Compound & Case & Method & Remark & Result \\
\hline
amorphous SiO2 with 4.1 OH per nm² & C atom (in a molecule with no bond to the surface; bonded to 3 H and N; one of 6 alike) of intact adsorbed SiH(NMe2)3, coverage 0.69 per nm² & PBEsol ΔSCF on r2SCAN+rVV10 geometries & its lab check passed, but had no case like this; one small patch, and a learned potential made the glass; the surface is metastable, as it has a lower form & C 1s XPS binding energy referred to the vacuum level of the surface before adsorption and calibrated to a single measured peak 291.00 eV \\
pristine W(110) & C atom (bonded to O and Mo; one of 3 alike) of intact adsorbed Mo(CO)6, coverage 0.88 × 10¹⁴ cm⁻² & PBEsol ΔSCF on r2SCAN+rVV10 geometries & its lab check passed, but had no case like this; at best metastable, as a reacted form is lower & C 1s BE (vs. E_F, one-point calibration to experiment) 286.08 eV \\
bare Mo(110) & C atom (in C8H10O2Ru; bonded to 3 C and Ru; one of 2 alike) of reacted tricarbonyl(2,3-dimethylbutadiene)ruthenium (split into C8H10O2Ru (on Mo) and CO (on Mo)), coverage 0.89 per nm² & PBEsol ΔSCF on r2SCAN+rVV10 geometries & its lab check passed, but had no case like this; other products may be lower; a charge-transfer final state, so the main line may lie higher & C 1s BE (vs. E_F, one-point calibration to experiment) 284.86 eV \\
pristine Ru(0001) & C atom (bonded to 3 F and C; C-F 1.33 to 1.37 Å, C-C 1.50 Å) of intact adsorbed hexafluoroacetylacetone (enol), coverage 0.99 × 10¹⁴ cm⁻² & PBEsol ΔSCF on r2SCAN+rVV10 geometries & its lab check passed, but had no case like this & C 1s BE (vs. E_F, one-point calibration to experiment) 291.38 eV \\
bare Si(100), with buckled dimers (p(2×2)) & C atom (bonded to O and Cr; one of 5 alike) of intact adsorbed Cr(CO)6, coverage 0.85 per nm² & r2SCAN ΔSCF on r2SCAN+rVV10 geometries & its lab check passed, but had no case like this; less sure, as electrons probably drifted into a level that the hole pulls down & C 1s XPS binding energy referred to the vacuum level of the surface before adsorption and calibrated to a single measured peak 291.95 eV \\
hydroxylated α-Al₂O₃(0001) termination with 15.3 μ-OH/nm² & C atom (bonded to H, O and 2 C; C-O 1.41 Å, C-C 1.52 Å) of intact adsorbed Ti(OiPr)4, coverage 0.73 × 10¹⁴ cm⁻² & PBEsol ΔSCF on r2SCAN+rVV10 geometries & its lab check passed, but had no case like this & C 1s XPS binding energy referred to the vacuum level of the surface before adsorption and calibrated to a single measured peak 291.62 eV \\
pristine Ir(111) & C atom (in C9H15Pt; bonded to 2 H and C, and to Ir of the surface) of the adsorbed product of the step Pt(MeCp)Me3 → C9H15Pt* + H* (Pt(MeCp)Me3 dissociates at a C-H bond of the ring's methyl), coverage 0.98 × 10¹⁴ cm⁻² & RPBE ΔSCF on r2SCAN+rVV10 geometries & its lab check passed, but had no case like this; the product may have lower forms & C 1s BE (vs. E_F, one-point calibration to experiment) 283.82 eV \\
hydroxylated monoclinic HfO₂(1̄11) surface (2.3 terminal OH/nm², 2.3 bridging OH/nm²) & C atom (in C6H15O3Si; bonded to 3 H and C; one of 3 alike) of the adsorbed product of the step O-H* + Si(OEt)4 → O-Si(OEt)3* + EtOH, coverage 0.76 × 10¹⁴ cm⁻² & PBEsol ΔSCF on r2SCAN+rVV10 geometries & its lab check passed, but had no case like this; the product may have lower forms & C 1s XPS binding energy referred to the vacuum level of the surface before adsorption and calibrated to a single measured peak 289.68 eV \\